Within a fit to the RPA's screening (on r²SCAN's bands), the barium cadmium zinc phosphide Ba₄CdZnP₄ (No. 23) is found to have a range-separation parameter of 1.20 Å⁻¹. Within r²SCAN, the lithium strontium scandium fluoride LiSrScF₆ (No. 150) is found to have a density ρ of 3.34 g/cm3, an energy above the convex hull of competing phases of 61 meV per atom and a cohesive energy of 5.38 eV per atom.